Simulation summary

formula, space group, theory, remark, result
ScNi4Au, No. 216, r2SCAN meta-GGA, -, Poisson's ratio (Voigt–Reuss–Hill average) 0.293; longitudinal wave velocity of the polycrystalline aggregate 5.401 km/s; polycrystalline shear wave velocity 2.924 km/s; Debye characteristic temperature from elastic data 414.9 K
NaAg3ZrS4, No. 215, r2SCAN meta-GGA, doubtful: two programs disagree under PBEsol, Poisson's ratio (Voigt–Reuss–Hill average) 0.332; polycrystalline shear wave velocity 1.785 km/s; Debye characteristic temperature from elastic data 202.9 K